DFT results

Task: estimate the PBEsol ΔSCF on r2SCAN+rVV10 geometries result for a Cl atom (in a molecule with no bond to the surface; bonded to 2 F) of intact adsorbed ClF3 on bare amorphous InGaZnO4 substrate (adsorbate coverage of 0.86 per nm²) (remark: its lab check passed, but had no case like this; one small patch, and a learned potential made the glass; partly dissociated, with a bond stretched by over 18%; at best metastable, as a reacted form is lower; less sure, as electrons probably drifted into a level that the hole pulls down; a charge-transfer final state, so the main line may lie higher).
Answer: core-level Cl 2p3/2 binding energy (from the vacuum level of the adsorbate-free surface, calibrated to one measured line) 209.25 eV

Q: What does B3LYP-D4/C-PCM give for the first intermediate in the aqueous cleavage of the Si-N bond of Si(OH)2F-NHSiH3 (a cluster model of silicon nitride) by OH⁻ (3 further explicit waters, etchant at 1 mol/L, associative path; at this point: adduct)?
A: The Si-N distance (bond to the leaving group) is 1.753 Å.

Q: What does r2SCAN+rVV10 give for layered hexagonal (held flat) GaN with La on 16.7% of the cation sites (clamped to the wurtzite phase's (0001) plane at +2% biaxial strain, one quasi-random Ga40La8N48 cell) (remark: not checked against measurements)?
A: The energy relative to the wurtzite film is 392.8 meV per formula unit.

Task: estimate the PBE0-D3(BJ)//ωB97X-D3(BJ) result for the gas-phase oxidative addition Pt(CH3)2(cod) + SiH4 → PtH(SiH3)(CH3)2(cod) (cod: 1,5-cyclooctadiene) (remark: the same calculation in ωB97M-V missed its lab check on transition metals' reaction enthalpies; a species has a lower, rearranged form).
Answer: reaction enthalpy at 298 K 8.2 kJ/mol

Q: What does HSE06 (partly with r2SCAN force constants) + T-matrix and Boltzmann transport give for P_In in indium nitride InN (q = +2, without phonon-carrier scattering, orientational average) (remark: the same calculation in r2SCAN missed its lab check on dopants that give free carriers; the defect's scattering is probably a little low)?
A: The lattice thermal conductivity at 300 K (1e17 defects/cm³) is 132 W/(m K), the lattice thermal conductivity at 300 K (1e18 defects/cm³) is 128 W/(m K), the lattice thermal conductivity at 300 K (1e19 defects/cm³) is 106 W/(m K), the lattice thermal conductivity at 300 K (1e20 defects/cm³) is 60.2 W/(m K) and the lattice thermal conductivity at 300 K (1e21 defects/cm³) is 24.4 W/(m K).

Q: What does transition-state theory on optB88-vdW//r2SCAN+rVV10 give for HfCl4 adsorbed on chlorinated monoclinic HfO2(-111), with 2.3 terminal Cl and 6.9 bridging Cl per nm² (1.31 nm² cell, gas at 10 Pa) (remark: not checked against measurements; includes the strain of a crowded layer)?
A: The log10 of the equilibrium fractional coverage by the intact molecule, ignoring reactions (250 °C) is -7.4.

Q: What does r2SCAN+rVV10 give for tetragonal (P4mm) PbTiO3(001) sandwiched between short-circuited Al(001) electrodes (17 cation planes thick, ending in PbO, fcc Al strained to fit the film, abrupt single-domain model, planes counted from the interface that the polarization points away from) (remark: not checked against measurements)?
A: The mean cation Bader charge in cation plane 7 is 1.43 e, the mean cation Bader charge in cation plane 8 is 2.29 e, the mean cation Bader charge in cation plane 9 is 1.43 e, the mean cation Bader charge in cation plane 10 is 2.29 e, the mean cation Bader charge in cation plane 11 is 1.43 e and the mean cation Bader charge in cation plane 12 is 2.29 e.

Task: estimate the PBEsol on HSE06 geometries result for the C_O-H_i associate in monoclinic ZrO2 (charge 0, spin 1/2, on the O site with 3 Zr at a mean 2.09 Å, about C1 symmetry, nucleus: O with 4 Zr at 2.14 to 2.27 Å, 2.63 Å from the atom with the most spin) (remark: this charge is never the stable one).
Answer: isotropic ¹⁷O hyperfine coupling a -6.64 MHz, axial ¹⁷O hyperfine coupling b (A∥ = a + 2b) -4.78 MHz, quadrupole coupling eQVzz/h of ¹⁷O -0.73 MHz and net spin on the atom (in its Voronoi cell) 0.030 electrons

Q: What does binary-encounter-Bethe (BEB) theory on Hartree-Fock orbitals with an ωB97M-V threshold give for gaseous TaOCl2 (name: dichlorooxotantalum) (remark: not checked against measurements; Hartree-Fock's electronic state may differ from DFT's)?
A: The electron-impact ionization rate coefficient (Maxwellian electrons, kT = 2 eV) is 1.8e-16 m³/s, the electron-impact ionization rate coefficient (Maxwellian electrons, kT = 3 eV) is 1.7e-15 m³/s, the electron-impact ionization rate coefficient (Maxwellian electrons, kT = 5 eV) is 1.2e-14 m³/s and the electron-impact ionization rate coefficient (Maxwellian electrons, kT = 10 eV) is 7.1e-14 m³/s.

Q: What does DFT-r2SCAN give for interstitial Zn in cubic BAs (F-43m) (charge +2)?
A: The on-site force constant of Zn (in any direction) is 10.4 eV/Å².

Q: What does ωB97M-V/SMD//B3LYP-D4 with no outer waters give for [TiO(C3H2O4)(OH)2]²⁻ dissolved in water (distorted square pyramidal, singlet, ligand bound by 2 carboxyl O; ligand, in any protonation state: malonate)?
A: The intrinsic atomic orbital charge on Ti is 1.38 e, the intrinsic atomic orbital charge on the malonate ligand is -1.48 e, the mean intrinsic atomic orbital charge per hydroxide ligand is -0.54 e, the intrinsic atomic orbital charge on the oxo ligand is -0.82 e and the intrinsic atomic orbital charge on the most positive H is 0.381 e.

Q: What does r2SCAN-D4//ωB97X-D3(BJ) give for dissociative ionization of gas-phase LaFCl2 by electron impact to give LaCl2⁺ + F + 2e⁻ (remark: not checked against measurements)?
A: The thermochemical threshold energy at 0 K is 12.66 eV.

Q: What does BEEF-vdW on rescaled rev-vdW-DF2 geometries give for one Cl atom filling a single Si vacancy in the top atomic layer of the Si-terminated (011) facet of IrSi (Cl relaxes to an off-site position, axes chosen so that b < a < c) (remark: the same calculation in rev-vdW-DF2 missed its lab check on pure metals; reference state: a whole plane shifted sideways, so it may depend on the slab's size)?
A: The segregation energy (from the like site 4.5 Å deep, negative if this site is favored) is -3.12 eV.

Q: What does harmonic transition-state theory on optB88-vdW//rev-vdW-DF2 give for the loss of one H atom from adsorbed SiH2Cl2 to the Si/Ti-terminated Ti5Si3(0001) surface, leaving SiHCl2* and H* (remark: the same calculation in rev-vdW-DF2 missed its lab check on barriers; the saddle has no imaginary mode on a rigid slab; the program warned about an electronic state; it probably has a faster way to split)?
A: The log10 of the reaction probability per collision from the gas (300 °C) is 0.0.

Task: estimate the transition-state theory on r2SCAN+rVV10 result for the reaction HfCp2Cl2 → Hf(C5H5)2Cl* + Cl* (HfCp2Cl2 = dichlorobis(cyclopentadienyl)hafnium) on amorphous Al2O3 with 7.2 OH per nm² (1.11 nm² cell, gas at 10 Pa) (remark: this method missed its lab check on sticking probabilities; one patch of a glass that a learned potential made; the slab has a lower form).
Answer: log10 of the prefactor of the reaction from the adsorbed state in s⁻¹ (250 °C) 12.4 and log10 of the rate constant of the reaction from the adsorbed state in s⁻¹ (250 °C) 10.8

Task: estimate the DFT-PBEsol result for the Σ35 (513)[11-2] symmetric tilt grain boundary in bcc Ta (remark: not checked against measurements; may depend on the cell's size).
Answer: work of separation 4.16 J/m²

Task: estimate the HSE06 ΔSCF on r2SCAN geometries result for the Al_Si-Ge_Si associate in Si (charge -1, atom: Ge with 3 Si at 2.38 Å and 1 Al at 2.43 Å, part of the defect) (remark: such values missed their lab check; one k-point can split like atoms by about 0.3 eV).
Answer: core-level Ge 2p binding-energy shift (relative to Ge on Si's site at charge 0) -0.76 eV

Task: estimate the optB88-vdW//rev-vdW-DF2 result for the reaction 2 Ni(iPr-dad)2(g) + SiHCl3(g) → Ni2Si(s) + 4 CH3CHCH2(g) + 4 CH3CN(g) + 4 C2H4(g) + 4 HCN(g) + 3 H2(g) + 3 HCl(g) (iPr-dad: 1,4-diisopropyl-1,4-diazabutadiene) (remark: this method missed its lab check, putting depositions too far uphill).
Answer: electronic reaction energy 16.14 eV, reaction free energy with each gas at 1 bar (200 °C) -0.93 eV, reaction free energy with each gas at 1 bar (300 °C) -4.04 eV and reaction free energy with each gas at 1 bar (400 °C) -7.13 eV

Task: estimate the HSE06 on r2SCAN geometries result for In-substituted 3C-SiC (F-43m) at a doping level of 1.8×10²¹ atoms/cm³ (3.7% of Si lattice positions) (without spin-orbit coupling, periodic arrangement of neutral dopant atoms, undoped bulk r2SCAN cell dimensions) (remark: not checked against measurements; its carriers are neither clearly free nor bound).
Answer: magnetic moment per dopant 1 μB, magnetic moment on In 0.09 μB and magnetic moment on In's neighbors 0.35 μB

Task: estimate the DFT-r2SCAN result for an O atom (bonded to 2 Ga and 1 Zn; 3.22 Å from the defect) at an O vacancy holding two H (charge +2; as one H on metal and a hydroxyl; the missing O was bonded to 1 Ga and 3 Zn; nearest metals Zn at 1.8 Å, Zn at 1.9 Å, Zn at 2.1 Å, Ga at 2.4 Å and In at 3.4 Å) in amorphous 1:2:1 indium-gallium-zinc oxide (remark: such values missed their lab check; a learned potential made the glass).
Answer: quadrupole coupling C_Q of ¹⁷O 5.02 MHz and field-gradient asymmetry η 0.72

Task: estimate the scalar-relativistic Hartree-Fock result for a neutral Fe atom interacting with a neutral Au atom in vacuum (lowest electronic state found, relative to the separated-atom limit) (remark: not checked against measurements).
Answer: interaction energy (0.8 Å apart) 432.9 eV, interaction energy (0.9 Å apart) 260.3 eV, interaction energy (1 Å apart) 162.6 eV, interaction energy (1.1 Å apart) 105.3 eV, interaction energy (1.2 Å apart) 70.55 eV and interaction energy (1.3 Å apart) 47.56 eV

Task: estimate the rev-vdW-DF2 result for Cl-covered RhAl(110) surface with Al/Rh termination (atomic Cl adlayer) (surface cell area 1.01 nm²).
Answer: work function (5.9 per nm²) 5.65 eV, mean Bader charge per adsorbate (5.9 per nm²) -0.66 e, work function (6.9 per nm²) 5.66 eV, mean Bader charge per adsorbate (6.9 per nm²) -0.66 e, work function (7.9 per nm²) 5.77 eV and mean Bader charge per adsorbate (7.9 per nm²) -0.66 e

Task: estimate the DFT-r2SCAN result for an O atom (bonded to 2 In, 1 Ga and 1 Zn; 3.13 Å from the defect) at an O vacancy (charge 0; the missing O was bonded to 1 In, 2 Ga and 1 Zn; nearest metals In at 1.7 Å, Ga at 2.0 Å, Zn at 2.1 Å, Ga at 2.2 Å and In at 3.7 Å) in amorphous 3:1:2 indium-gallium-zinc oxide (remark: such values missed their lab check; a learned potential made the glass; it may ionize in a larger cell).
Answer: quadrupole coupling C_Q of ¹⁷O -1.94 MHz and field-gradient asymmetry η 0.40

Q: What does ωB97X-D3(BJ) give for gaseous MoO2(acac)⁻ (triplet, anion of: (acetylacetonato)dioxomolybdenum) (remark: a ground state's spin is unsure)?
A: The shortest Mo-O distance (center to ligand) is 1.715 Å, the longest Mo-O distance (center to ligand) is 1.978 Å, the smallest O-Mo-O angle is 90 degrees and the largest O-Mo-O angle is 117 degrees.